Calculated properties

HSE06 on r2SCAN geometries predicts that an O atom (bonded to 3 In and 1 Zn; 3.34 Å from the defect) at interstitial H (charge -1; as a hydroxyl; nearest metals Zn at 2.4 Å, Zn at 2.4 Å, Zn at 2.6 Å, In at 2.9 Å and In at 3.0 Å) in amorphous InGaZnO_x (In/Ga/Zn molar ratio 2/1/2) (remark: such values missed their lab check; a learned potential made the glass; it may ionize in a larger cell; metals trap two of the electrons, and in HSE06 such forms are almost never as stable as charge +1; includes a lasting rearrangement of the glass) has an oxygen-17 quadrupolar coupling C_Q of -2.31 MHz. optB88-vdW//rev-vdW-DF2 gives IrF<sub>3</sub>* on Ir(111) (remark: the same calculation in rev-vdW-DF2 missed its lab check on binding energies) a free energy of adsorption with harmonic vibrational contributions at 200 °C and 10 Pa of -2.77 eV, a free energy of adsorption with harmonic vibrational contributions at 300 °C and 10 Pa of -2.48 eV and a free energy of adsorption with harmonic vibrational contributions at 400 °C and 10 Pa of -2.19 eV. PBE0-D3(BJ)/SMD//B3LYP-D4 gives Si-O bond breaking (Zr silicate cluster: Si(OH)<sub>3</sub>-OZr(OH)<sub>3</sub>, attacking species: H2O, solvent: water) (alternative associative route rather than the lowest found, in neat water with 3 additional explicit waters) (remark: this method missed its lab check; the metal has fewer neighbors than in many solids, so may react far more easily than its film; the metal may hold too few waters; forms with a further bridge, which can be much lower, were left out) a ΔG‡(25 °C, largest rise from reactants or any earlier minimum) of 84.9 kJ/mol. LDA gives wurtzite GaN (stress-free, single domain) an elastic modulus C11 of 366 GPa, an elastic modulus C12 of 138 GPa, an elastic modulus C13 of 100 GPa, an elastic modulus C33 of 409 GPa and an elastic modulus C44 of 96 GPa. ωB97X-D3(BJ) gives the gas-phase reaction Hf(MeCp)2(CH3)2 + Si(OH)(NH2)3 → Hf(OSi(NH2)3)(MeCp)(CH3)2 + MeCpH (second reactant: a molecular model of a silanol on nitride; surface modeled: silicon nitride; MeCpH: 1-methylcyclopentadiene) a reacting H-O bond distance in reactant 2 of 0.96 Å and a Mayer bond order in reactant 2 of the H–O bond involved in the reaction of 0.94. TASK predicts that Sn substituting for Ga near the a-Al<sub>2</sub>O<sub>3</sub>/a-InGaZnO<sub>4</sub> interface (d<sub>int</sub> = 2.5 Å (in a-InGaZnO<sub>4</sub>, from interface #1)) (remark: one site in one model; shallow levels aren't counted) has a charge state stable throughout the band gap of amorphous InGaZnO<sub>4</sub> of 1 e. transition-state theory on rev-vdW-DF2//r2SCAN+rVV10 gives (cyclopentadienyl)trimethoxohafnium adsorbed on a full inhibitor layer of acetylacetone (enol) (bound by Hacac + NH2* → C5H7O2* + NH3; 3.4 per nm²), less one molecule per cell, on amorphous Si<sub>3</sub>N<sub>4</sub> with surface densities of 4.3 NH<sub>2</sub> and 4.3 NH per nm² (1.16 nm² surface unit cell, gas-phase pressure of 10 Pa) (remark: not checked against measurements; one patch of a glass that a learned potential made; the slab has a lower form; with estimated vibrations) a log₁₀ of the equilibrium fractional surface coverage of the undissociated molecule at 250 °C, reactions excluded of -12.7. r²SCAN predicts that the Y-Ir compound Y<sub>5</sub>Ir<sub>3</sub> (P6<sub>3</sub>/mcm) (DFT-r2SCAN optimised crystal structure) (remark: the structure isn't fully relaxed) has a ballistic conductance per unit area across the (0001) plane of 0.264 ×10¹⁵ S/m², a ballistic conductance per unit area across the (10-10) plane of 0.215 ×10¹⁵ S/m², a ballistic conductance per unit area across the (11-20) plane of 0.215 ×10¹⁵ S/m² and a ballistic conductance per unit area across the (10-11) plane of 0.248 ×10¹⁵ S/m².